Rb2PaBr2Cl4 (space group I4/mmm); r2SCAN+rVV10 shifted to the HSE06 gap; E_onset (direct absorption, α = 1/μm): 4.48 eV; calculated absorption onset relative to the band gap: 1.13 eV; E_onset (direct absorption, α = 10/μm): 6.61 eV; direct-transition absorption coefficient α(589 nm): 0.00 per μm; ideal solar cell efficiency η (thickness L = 0.5 μm, direct absorption): 0.0 %
hexagonal close-packed lutecium; r²SCAN; average interband dielectric loss factor ε″ over the 800–2500 nm band: 20
GaCuMg₂ (space group Cmcm, No. 63); r²SCAN; Cu-3d N(E_F) per eV per Cu atom: 0.078; Ga-4s N(E_F) per eV per Ga atom: 0.074; Ga-4p N(E_F) per eV per Ga atom: 0.54
TlGeON (space group Pca2₁, No. 29); r2SCAN+rVV10; conduction-band effective mass: 0.51 mₑ
In₂PtMg₃La₃ (space group P-62m, No. 189); r²SCAN; shear modulus: 23.4 GPa; Young's modulus of elasticity: 61.1 GPa; negative ratio of transverse to axial strain: 0.31; density: 6.23 g/cm^3; bulk modulus (K): 53.1 GPa; universal elastic anisotropy index: 1.1
CuNi₃Zr₄ (space group Pmm2, No. 25); r²SCAN; plasma frequency ω_p: 3.06 eV; √⟨v_F²⟩: 3.14 ×10⁵ m/s; ρλ: 17.8 ×10⁻¹⁶ Ω m²; ω_p,min: 2.59 eV; max. plasma freq.: 3.72 eV; ρ_0λ along the best axis: 12.5 ×10⁻¹⁶ Ω m²
CaRuO4 (space group Pbcn); r²SCAN; density-of-states mass of conduction electrons: 8.5 mₑ; effective DOS N_c (T = 300 K): 6.2e+20 cm⁻³; energy difference from the first conduction band to the next with the same spin: 0.00 eV; hole effective mass: 4.8 mₑ; m_h* (DOS): 6.5 mₑ; effective valence band density of states (300 K): 4.2e+20 cm⁻³
AuCsBrCl₂ (space group I4/mmm, No. 139); r2SCAN+rVV10; average QTAIM atomic volume of Cs: 38.7 Å3; average QTAIM atomic volume of Au: 20.6 Å3; average QTAIM atomic volume of Br: 34.8 Å3; average QTAIM atomic volume of Cl: 29.7 Å3